Si2Cl6 adsorbed on bare AlN(10-10) (coverage 1.08 per nm², intact) was studied in ωB97M-V//r2SCAN+rVV10 (remark: not checked against measurements; at best metastable, as a reacted form is lower in r2SCAN+rVV10), where its adsorption energy (negative if bound) equals -1.26 eV.
CH3OH* on Ir(111) at an acac precoverage of 3.1 nm⁻² (1.61 nm² cell, acac: acetylacetonate) was studied in rev-vdW-DF2 (remark: this method missed its lab check on clean surfaces; the layer has a lower arrangement that the search missed; the search may have missed a lower arrangement of the layer), where its adsorption energy (negative if bound) equals -0.44 eV.
CH3CHCH2 on the Si-terminated PtSi(011) surface (axes b < a < c) with a precoverage of 15.8 Si per nm² (slab area 1.58 × 10⁻¹⁴ cm² per cell) was studied in r2SCAN+rVV10//rev-vdW-DF2 (remark: the same calculation in rev-vdW-DF2 missed its lab check on clean surfaces; the surface itself rearranges; the search may have missed a lower arrangement of the layer), where its adsorption energy (negative if bound) equals -2.03 eV and its change in adsorption energy from the clean surface (positive if weaker) equals 0.03 eV.
Within optB88-vdW//rev-vdW-DF2, CH3OH on O/Mo(110) at an O precoverage of 8.0 atoms/nm² (slab area 1.12 × 10⁻¹⁴ cm² per cell) (remark: the same calculation in rev-vdW-DF2 missed its lab check on clean surfaces) is found to have an adsorption energy (negative if bound) of -0.98 eV and a change in adsorption energy from the clean surface (positive if weaker) of -0.11 eV.
MoF6 adsorbed on bare Al(111) (coverage 0.91 per nm², intact) was studied in r2SCAN+rVV10 (remark: this method missed its lab check; at best metastable, as a reacted form is lower in r2SCAN+rVV10), where its adsorption energy (negative if bound) equals -3.64 eV.
SiH2I2 on GaN(0001) terminated by a 3:1 mix of OH and H2O on the top Ga atoms (molecular adsorption, coverage 0.95 nm⁻²) was studied in RPBE-D3//r2SCAN+rVV10 (remark: not checked against measurements; the slab has an unscreened polarization field; the surface is metastable, as it has a lower form; at best metastable, as a reacted form is lower in r2SCAN+rVV10; a bond of the surface opens), where its adsorption energy (negative if bound) equals -0.39 eV.
Within r2SCAN+rVV10, SiH2I2 on F-functionalized α-cristobalite SiO2(101) (4.9 F per nm²) (molecular adsorption, coverage 0.61 nm⁻²) (remark: not checked against measurements) is found to have an adsorption energy (negative if bound) of -0.46 eV.
acetylacetone (enol) adsorbed on bare tetragonal SrTiO3(001), TiO2-ended (coverage 0.83 per nm², intact) was studied in ωB97M-V//r2SCAN+rVV10 (remark: the real surface's reconstruction is left out; at best metastable, as a reacted form is lower in r2SCAN+rVV10), where its adsorption energy (negative if bound) equals -1.81 eV.
Within rev-vdW-DF2, CH3CH2I adsorbed on Rh(111) precovered with 1.9 (EtCp) per nm² (1.57 nm² cell) (remark: this method missed its lab check on clean surfaces) is found to have an adsorption energy (negative if bound) of -1.12 eV.
Within rev-vdW-DF2, Hhfac (enol tautomer)/clean Pd(111) (molecular adsorption, coverage 0.95 nm⁻²) (remark: the same calculation in r2SCAN+rVV10 missed its lab check) is found to have an adsorption energy (negative if bound) of -1.25 eV.
Within optB88-vdW//rev-vdW-DF2, Al(CH3CH(CH2)CH3)2(dmap) adsorbed on Al/Cu-terminated θ-CuAl2(101) (dmap: 1-dimethylamino-2-propoxide) (remark: the same calculation in rev-vdW-DF2 missed its lab check) is found to have an adsorption energy (negative if bound) of -1.91 eV and a formation energy (against Al(s), CH4(g), H2O(g), NH3(g) and H2(g)) of 5.82 eV.
EtOH adsorbed on Si(100)-(2×1), with one Br on each dimer atom (molecular adsorption, coverage 0.85 nm⁻²) was studied in r2SCAN+rVV10 (remark: not checked against measurements), where its adsorption energy (negative if bound) equals -0.31 eV.
atomic I coadsorbed with 2.9 preadsorbed CH2CHCH2 per nm² on Ru(0001) (slab area 1.02 × 10⁻¹⁴ cm² per cell) was studied in rev-vdW-DF2 (remark: this method missed its lab check on clean surfaces), where its adsorption energy (negative if bound) equals -3.65 eV and its change in adsorption energy from the clean surface (positive if weaker) equals 0.05 eV.
AlCl3 on the Al/Sc-terminated (111) surface of Al3Sc at an initial N(CH3)2 coverage of 4.3 nm⁻² (slab area 1.16 × 10⁻¹⁴ cm² per cell) was studied in RPBE//rev-vdW-DF2 (remark: the same calculation in rev-vdW-DF2 missed its lab check on clean surfaces; the layer rearranges into a higher form than its reference, and a lower one may exist), where its adsorption energy (negative if bound) equals 0.25 eV.
Within rev-vdW-DF2, SiH3CH3 bound to the silicon-terminated (10-11) face of hexagonal-phase MoSi2 (remark: this method missed its lab check) is found to have an adsorption energy (negative if bound) of -0.33 eV and a formation energy (against CH4(g), SiH4(g) and H2(g)) of -0.09 eV.
TMIn on the bare TiC(100) surface (molecular adsorption, coverage 0.82 nm⁻²) was studied in rev-vdW-DF2 (remark: the same calculation in r2SCAN+rVV10 missed its lab check; at best metastable, as a reacted form is lower in r2SCAN+rVV10), where its adsorption energy (negative if bound) equals -1.21 eV.